We ran r²SCAN+rVV10 on tetragonal CoCu$_{3}$Al$_{4}$ in P4/mmm, No. 123 and found that its net magnetization is 0.1 μB/atom.